amorphous phase of Hf2Si2O5N2, reaction Hf-N + NH3 → Hf-NH2 + H-N of one molecule with one Hf-N bond, at one 2 Å bond picked as typical, with the attacked Hf bonded to 5 O and 1 N, and the leaving N to 2 Si and 1 Hf at angles of 100° and 139° to the bond, at the transition state | r2SCAN+rVV10 (remark: a learned potential made the glass; other bonds change too; the attacked bond doesn't fully break; a higher saddle may lie on the way) | net Bader charge of the hafnium atom under attack: 2.56 e | Bader charge on the leaving N atom: -2.04 e | q_Bader(N of the molecule): -1.38 e | net Bader charge on the transferring H: 0.46 e
amorphous HfSiO4, reaction Hf-O + NH3 → Hf-NH2 + H-O of one molecule with one Hf-O bond, at one 2.11 Å bond picked as typical, with the attacked Hf bonded to 6 O, and the leaving O to 1 Si and 2 Hf at angles of 92° and 135° to the bond, in the product | r2SCAN+rVV10 (remark: a learned potential made the glass; other bonds change too; the attacked bond doesn't fully break) | net Bader charge of the hafnium atom under attack: 2.66 e | Bader charge on the leaving O atom: -1.43 e | q_Bader(N of the molecule): -1.40 e | net Bader charge on the transferring H: 0.65 e